First-principles data

Formula & Symmetry & System & Functional & Calculated E$_{g}$ [eV] \\
\hline
Ba$_{2}$SrHf$_{3}$O$_{9}$ & No. 65 & - & GGA-PBE & 3.8 \\
Li$_{2}$AuSb & No. 216 & - & WC & 0.0 \\
ordered In$_{0.8}$Ga$_{0.2}$P$_{0.6}$Sb$_{0.4}$ & No. 160 & -1.5% isotropic strain within the (0001) plane & GGA-PBE & 0.0 \\
YLuSc$_{2}$In$_{2}$N$_{6}$ & No. 5 & external pressure of 2 GPa & GGA-PBEsol & 1.1 \\